Computed values

Crystal & Space group & Functional & Remark & Enthalpy of mixing ΔH_mix from the P4mm end members Ba2ZrTiO6 and Sr2ZrTiO6 [meV atom⁻¹] \\
\hline
BaSrZrTiO6 & Pmm2, orthorhombic & DFT-PBEsol & doubtful: the cell and its end members may not have kept one structure & 3.637 \\